{"compound": "amorphous form of Ga2O3", "system": "Ga atom (bonded to 5 O; to 6 O without the defect; 2.92 Å from the defect) at interstitial H (charge -1; as a hydroxyl; nearest metals Ga at 2.3 Å, Ga at 2.3 Å, Ga at 2.4 Å, Ga at 2.5 Å and Ga at 2.9 Å)", "method": "LAK on r2SCAN geometries", "remark": "such values missed their lab check; a learned potential made the glass; metals trap two of the electrons; includes a lasting rearrangement of the glass", "⁷¹Ga quadrupole coupling C_Q (eQV_zz/h) [MHz]": -6.6}
{"compound": "SiMe3Cl adsorbed on hydroxylated monoclinic ZrO2(-111), with 2.3 terminal OH, 2.3 bridging OH and 2.3 H2O per nm²", "system": "coverage 0.75 per nm², intact", "method": "ωB97M-V//r2SCAN+rVV10", "remark": "not checked against measurements; at best metastable, as a reacted form is lower in r2SCAN+rVV10", "electronic adsorption energy ΔE_ads, exothermic negative [eV]": -0.71}
{"compound": "bare Ge(100), with buckled dimers (p(2×2))", "system": "C atom (in CH3; bonded to 3 H, and to Ge of the surface) of the adsorbed product of the step AlMe3 → AlMe2* + Me*, coverage 0.78 per nm²", "method": "HSE06 ΔSCF on r2SCAN+rVV10 geometries", "remark": "not checked against measurements; the product may have lower forms", "C 1s XPS chemical shift vs. gas-phase Al(CH3)3 (its C bonded to 3 H and Al) [eV]": -0.91}
{"compound": "hydroxylated α-Al2O3 (0001) facet with bridge-bonded OH at a surface concentration of 15.3/nm²", "system": "O atom (in a molecule with no bond to the surface; bonded to C; one of 3 alike) of intact adsorbed tricarbonyl(2,3-dimethylbutadiene)ruthenium, coverage 0.73 per nm²", "method": "PBEsol ΔSCF on r2SCAN+rVV10 geometries", "remark": "not checked against measurements", "core-level O 1s binding-energy shift (relative to O bonded to C in gaseous Ru(dmbd)(CO)3) [eV]": -1.22}
{"compound": "MoCl4(ads) → MoCl3(ads) + Cl(ads) on Mo(110) at a CO precoverage of 10.7 nm⁻²", "system": "1.12 nm² cell", "method": "RPBE//rev-vdW-DF2", "remark": "the saddle has no imaginary mode on a rigid slab", "energy of the activated complex relative to the reactant in the gas phase [eV]": 3.08}
{"compound": "InGaZnO4 (amorphous, 6.9 surface OH per nm²)", "system": "C atom (in C7H12NOZr; bonded to 3 H and N; one of 2 alike) of the adsorbed product of the step O-Zr(C5H5)(NMe2)2* + H2O → O-Zr(C5H5)(NMe2)(OH)* + HNMe2 (earlier: ZrCp(NMe2)3 binds at O-H and loses NMe2 as HNMe2), coverage 0.86 per nm²", "method": "r2SCAN ΔSCF on r2SCAN+rVV10 geometries", "remark": "not checked against measurements; one small patch, and a learned potential made the glass; the surface is metastable, as it has a lower form; the product may have lower forms", "C 1s binding energy shift with respect to C bound to 3 H and one N in gas-phase CpZr(NMe2)3 [eV]": -0.52, "initial-state part of the C 1s shift (relative to C bonded to 3 H and N in gaseous ZrCp(NMe2)3) [eV]": 0.32, "screening contribution to the C 1s CLS vs. C bonded to 3 H and N in gas-phase cyclopentadienyl tris(dimethylamido)zirconium [eV]": -0.84}
{"compound": "orthorhombic Ag3Sn", "space_group": "Pmmn", "system": "D0a structure, axes b < c < a, in shear on (001) along [010], other stresses relaxed", "method": "DFT (r2SCAN)", "remark": "this method missed its lab check", "ideal shear strength (first maximum of the true stress) [GPa]": 2.47, "theoretical shear strength normalised by the shear modulus": 0.081}
{"compound": "clean w-ZnO(10-10)", "system": "etch step (*Br)2(*O)2(*OH)Zn → the surface without it + ZnBr2(g) (ZnBr2 leaving; once the site has reacted with 2 HBr), 1.34 nm² cell", "method": "r2SCAN+rVV10", "remark": "not checked against measurements; it's only for a move to another site; the saddle may be that of another motion", "barrier height [eV]": 1.52, "reverse barrier from the adsorbed products [eV]": 1.33, "maximum energy climb along the path through desorption, from any state to a later one [eV]": 3.16}
{"compound": "bare TiN(100)", "system": "reaction InMe2* → InMe* + Me* (further dissociation; following InMe3 → InMe2* + Me*; the grafted In is bonded to one N of the surface), 1.16 nm² cell", "method": "RPBE//r2SCAN+rVV10", "remark": "not checked against measurements; its electronic state is in doubt; the reference surface relaxed to a lower form", "forward activation energy [eV]": 0.03, "activation energy of the reverse reaction [eV]": 0.14}
{"compound": "Si2Cl6* → SiCl2SiCl3* + Cl* step on Si-terminated CoSi2(111) at an N,N'-diisopropylacetamidinate (iPr-amd) precoverage of 1.3 nm⁻²", "system": "1.49 nm² cell, iPr-amd: N,N'-diisopropylacetamidinate", "method": "RPBE//rev-vdW-DF2", "remark": "the reactant is unbound in this method, so this means little", "transition-state energy relative to the adsorbed reactant [eV]": 1.80}
{"compound": "a free-standing (-111) film of 6 cation layers cut from monoclinic (P21/c) ZrO2", "system": "with 2 H2O taken up on each face, doped with 1 Ti for Zr per 44 Å² cell, dopants in the second cation layer", "method": "LDA on r2SCAN+rVV10 geometries", "remark": "not checked against measurements; sensitive to the arrangement of H", "vacuum-level step change ΔΔE_vac (doped minus undoped, dopant side minus opposite side) [eV]": 0.19}
{"compound": "orthorhombic Sb2Se3", "system": "point defect Al_{Sb}, on the 4c site with 5 Se neighbours at a mean 2.84 Å", "method": "r2SCAN+rVV10", "minimum Al–Se interatomic distance in charge state 0 [Å]": 2.38, "Al dopant offset from the lattice site at q = 0 [Å]": 0.62}